{"formula": "intermetallic BaCaPt2Sn2", "sg": "P-3m1", "xc": "r²SCAN", "N(E_F) with SOC [per eV per atom]": 0.71}
{"formula": "intermetallic WPt2Cu", "sg": "P4/mmm", "xc": "r²SCAN", "N(E_F) with SOC [per eV per atom]": 0.45, "atomisation energy per atom including spin-orbit effects [eV atom⁻¹]": 5.70}
{"formula": "intermetallic Hf3Co2Zn3", "sg": "P-62m", "xc": "r²SCAN", "N(E_F) with SOC [per eV per atom]": 0.62, "atomisation energy per atom including spin-orbit effects [eV atom⁻¹]": 4.24}
{"formula": "intermetallic Ca3Pt3Ga", "sg": "Cmcm", "xc": "r²SCAN", "N(E_F) with SOC [per eV per atom]": 0.39}
{"formula": "intermetallic Hf2TiCu2Zn5", "sg": "P4/mbm", "xc": "r²SCAN", "N(E_F) with SOC [per eV per atom]": 0.34, "atomisation energy per atom including spin-orbit effects [eV atom⁻¹]": 3.42}
{"formula": "La2Pd3PtSn4", "sg": "P-4m2", "xc": "r²SCAN", "N(E_F) with SOC [per eV per atom]": 0.54}
{"formula": "intermetallic NiPt", "sg": "Pmmm", "xc": "r²SCAN", "N(E_F) with SOC [per eV per atom]": 1.13, "atomisation energy per atom including spin-orbit effects [eV atom⁻¹]": 4.92}
{"formula": "calcium lanthanum platinum oxide Ca2LaPtO6", "sg": "P2_1/c", "xc": "r²SCAN", "N(E_F) with SOC [per eV per atom]": 0.51, "atomisation energy per atom including spin-orbit effects [eV atom⁻¹]": 5.43}
{"formula": "ruthenium tin germanide Ru2SnGe", "sg": "P4/mmm", "xc": "r²SCAN", "N(E_F) with SOC [per eV per atom]": 0.19}
{"formula": "Ni4GaSn", "sg": "Pmc21", "xc": "r²SCAN", "N(E_F) with SOC [per eV per atom]": 0.34}
{"formula": "intermetallic CaIr5Zn7", "sg": "Imm2", "xc": "r²SCAN", "N(E_F) with SOC [per eV per atom]": 0.63, "atomisation energy per atom including spin-orbit effects [eV atom⁻¹]": 3.71}
{"formula": "intermetallic MgRuPt6", "sg": "C2/m", "xc": "r²SCAN", "N(E_F) with SOC [per eV per atom]": 1.02, "atomisation energy per atom including spin-orbit effects [eV atom⁻¹]": 5.08}
{"formula": "TiRuIr6", "sg": "P4/mmm", "xc": "r²SCAN", "N(E_F) with SOC [per eV per atom]": 0.78, "atomisation energy per atom including spin-orbit effects [eV atom⁻¹]": 6.51}
{"formula": "potassium tantalum arsenide K6TaAs4", "sg": "P6_3mc", "xc": "r2SCAN+rVV10", "N(E_F) with SOC [per eV per atom]": 0.84}
{"formula": "Nb12Zn3Sn", "sg": "Pmmm", "xc": "r²SCAN", "N(E_F) with SOC [per eV per atom]": 1.06}
{"formula": "CrPd6Au3", "sg": "P21/m", "xc": "r²SCAN", "N(E_F) with SOC [per eV per atom]": 0.88}
{"formula": "intermetallic Y3Au2In", "sg": "P4/mmm", "xc": "r²SCAN", "N(E_F) with SOC [per eV per atom]": 0.60}
{"formula": "Ba2ScTaSe6", "sg": "R-3m", "xc": "r2SCAN+rVV10", "N(E_F) with SOC [per eV per atom]": 0.02}
{"formula": "Sr2Mn2CmO7", "sg": "I4/mmm", "xc": "r2SCAN+U", "N(E_F) with SOC [per eV per atom]": 0.07}
{"formula": "intermetallic Sc5Ir6Zn", "sg": "Immm", "xc": "r²SCAN", "N(E_F) with SOC [per eV per atom]": 0.27, "atomisation energy per atom including spin-orbit effects [eV atom⁻¹]": 5.95}
{"formula": "intermetallic Ni2PtZn", "sg": "I4/mmm", "xc": "r²SCAN", "N(E_F) with SOC [per eV per atom]": 0.81, "atomisation energy per atom including spin-orbit effects [eV atom⁻¹]": 4.15}
{"formula": "lanthanum indium tin sulfide LaIn4SnS8", "sg": "R3m", "xc": "r2SCAN+rVV10", "N(E_F) with SOC [per eV per atom]": 0.17}
{"formula": "palladium platinum indium germanide PdPt4InGe", "sg": "P4/mmm", "xc": "r²SCAN", "N(E_F) with SOC [per eV per atom]": 0.37}
{"formula": "intermetallic WRhZn", "sg": "P4/nmm", "xc": "r²SCAN", "N(E_F) with SOC [per eV per atom]": 0.30, "atomisation energy per atom including spin-orbit effects [eV atom⁻¹]": 4.99}